Calculated properties

Crystal & Case & Method & Remark & C 1s binding energy (referenced to the vacuum level of the adsorbate-free surface, calibrated to one measured line) [eV] \\
\hline
bare a-Al$_2$O$_3$ & C atom (in CH3; bonded to 3 H, and to Al of the surface) of reacted InMe3 (split into C2H6In (on O) and CH3 (on Al)), adsorbed at a surface density of 0.90 × 10¹⁴ per cm² & PBEsol ΔSCF on r2SCAN+rVV10 geometries & its lab check passed, but had no case like this; one small patch, and a learned potential made the glass; other products may be lower & 289.07 \\